DFT results

Sc₂AuGa₃ (P3m1) by DFT-LDA → DOS within ~0.2 eV of E_F 0.268 states/eV per atom
MgLuY (I4mm) by r²SCAN+rVV10 (remark: doubtful: the average over energy may be far from the value at the Fermi level itself, and can even change the other way) → DOS within ~0.2 eV of E_F 1.300 states/eV per atom, Fermi velocity averaged over the Fermi surface 2.383 10⁵ m/s
TiTaSb (I4/mmm) by vdW-DF3-opt2 → DOS within ~0.2 eV of E_F 0.640 states/eV per atom
W₃MoCo₂ (Fmm2) by hybrid DFT (HSE06) → DOS within ~0.2 eV of E_F 0.642 states/eV per atom
MoRu2 (Cmcm) by r²SCAN+rVV10 → DOS within ~0.2 eV of E_F 0.942 states/eV per atom
ZrNb3C3 (R3m) by DFT (r2SCAN) (remark: doubtful: the average over energy may be far from the value at the Fermi level itself, and can even change the other way) → DOS within ~0.2 eV of E_F 0.649 states/eV per atom
TlInS (Cmcm) by r²SCAN+SOC → DOS within ~0.2 eV of E_F 0.155 states/eV per atom
Sr₂NiSi₃ (Pmm2) by hybrid DFT (HSE06) → DOS within ~0.2 eV of E_F 0.246 states/eV per atom, Hill-averaged shear modulus G_H 47.32 GPa, Young's modulus (Voigt–Reuss–Hill average) 115.7 GPa, VRH Poisson's ratio 0.223, polycrystalline P-wave velocity 5.765 km/s, transverse wave speed c_T in a polycrystalline solid 3.444 km/s
TaAl (Cmmm) by DFT (PBEsol) → DOS within ~0.2 eV of E_F 0.362 states/eV per atom, Fermi velocity averaged over the Fermi surface 5.665 10⁵ m/s, unscreened plasma energy averaged over polarisation directions 5.144 eV, directionally averaged resistivity–mean free path product 13.60 10⁻¹⁶ Ω m²
YCuMnGe₂ (I4̄m2), +0.75% uniaxial strain along [110] by DFT (r2SCAN) → DOS within ~0.2 eV of E_F 0.398 states/eV per atom, spin polarization near the Fermi level -36.45 %, largest single-site spin moment (m_max) 3.655 μ_B, energy relative to the unstrained structure 0.378 meV atom⁻¹, uniaxial stress (+ tensile, − compressive) 0.967 GPa
NaBaNb₂O₆ (P4/mmm) by DFT-LDA → DOS within ~0.2 eV of E_F 0.173 states/eV per atom
PdNiGe (P4/nmm), -0.5% uniaxial strain along [001] by r²SCAN+rVV10 → DOS within ~0.2 eV of E_F 0.157 states/eV per atom, energy relative to the unstrained structure 0.218 meV atom⁻¹, uniaxial stress (+ tensile, − compressive) -1.104 GPa
Sr6AuN (C2/m) by hybrid DFT (HSE06) → DOS within ~0.2 eV of E_F 0.596 states/eV per atom
CaYIr₂Ga (Imm2), +3% shear strain between [001] and [100] by DFT (r2SCAN) → DOS within ~0.2 eV of E_F 0.521 states/eV per atom, energy relative to the unstrained structure 2.651 meV atom⁻¹, τ_shear 1.394 GPa
Ir3Cu (Pmmm) by DFT-LDA → DOS within ~0.2 eV of E_F 0.939 states/eV per atom, Fermi velocity averaged over the Fermi surface 3.917 10⁵ m/s
Mg₂Ni₄AsP₃ (Amm2), +1.8% shear strain between [100] and [001] by DFT-LDA → DOS within ~0.2 eV of E_F 0.418 states/eV per atom, energy relative to the unstrained structure 0.423 meV atom⁻¹, τ_shear 0.565 GPa
Zr₃S₄Te₂ (P3m1) by rVV10 → DOS within ~0.2 eV of E_F 0.285 states/eV per atom, Hill-averaged shear modulus G_H 19.72 GPa, Young's modulus (Voigt–Reuss–Hill average) 49.44 GPa, elastic constant C11 95.62 GPa, elastic constant C12 22.03 GPa, elastic constant C13 12.67 GPa
Mg4Pd2SnGe (P-6m2) by hybrid DFT (HSE06) → DOS within ~0.2 eV of E_F 0.204 states/eV per atom
BaSrNi₄ (Immm) by BEEF-vdW (remark: doubtful: the average over energy may be far from the value at the Fermi level itself, and can even change the other way) → DOS within ~0.2 eV of E_F 1.451 states/eV per atom
YCoP₂ (I4̄m2) by DFT-LDA → DOS within ~0.2 eV of E_F 0.681 states/eV per atom, Fermi velocity averaged over the Fermi surface 3.359 10⁵ m/s
Hf2VS2Se4 (P3m1), on the lattice of Hf2ZrS2Se4 by DFT-LDA → DOS within ~0.2 eV of E_F 0.459 states/eV per atom, spin polarization near the Fermi level 82.48 %, largest single-site spin moment (m_max) 1.226 μ_B
TiAg2In4 (P4/mmm) by HISS → DOS within ~0.2 eV of E_F 0.303 states/eV per atom
BaIr₂Sn₂ (I4/mmm) by DFT (r2SCAN) → DOS within ~0.2 eV of E_F 0.285 states/eV per atom
Zn₂Sc₂Zr (I4/mmm) by WC → DOS within ~0.2 eV of E_F 0.951 states/eV per atom